* TiNF2* → TiNF* + F* on N/Ti-terminated TiN(100): rev-vdW-DF2 Ti-F separation at the saddle point for the dissociating bond 3.60 Å, TS imaginary mode frequency with a frozen slab (absolute value) 147 cm-1, total net Bader charge of the adsorbed species in the TS geometry -1.05 e, ZPE correction to the forward barrier -0.03 eV
* the reaction TiF3* → TiF2* + F* on Al-terminated γ-TiAl(110): rev-vdW-DF2 Ti-F separation at the saddle point for the dissociating bond 3.17 Å, TS imaginary mode frequency with a frozen slab (absolute value) 146 cm-1, total net Bader charge of the adsorbed species in the TS geometry -1.68 e, ZPE correction to the forward barrier -0.02 eV